First-principles data

Crystal, Space group, System, Theory, Result
ordered Hf0.5Zr0.25Ti0.25Si, "Pm, monoclinic", "-4.5% uniaxial strain along [100], other dimensions held", r2SCAN, D(E) averaged from about 0.2 eV below to about 0.2 eV above E_F 0.217 states/eV per atom; tension-positive uniaxial stress -16.75 GPa
Co2 Pt5 Zr1, "I4/mmm, tetragonal", spins alternating (001) planes, HSE06, D(E) averaged from about 0.4 eV below to about 0.4 eV above E_F 0.293 states/eV per atom; largest local magnetic moment (spin contribution) 2.494 μB; ΔE vs. the FM-initialized calculation -29.14 meV per Co atom